{"compound": "monoclinic Ba4Sn2Sb5", "space_group": "P2/m, monoclinic", "method": "DFT-r2SCAN", "Sb-site bond distance averaged over the first neighbor shell [Å]": 3.548}
{"compound": "Sb4S2Se3Te", "space_group": "Pm", "method": "rev-vdW-DF2", "Sb-site bond distance averaged over the first neighbor shell [Å]": 2.863}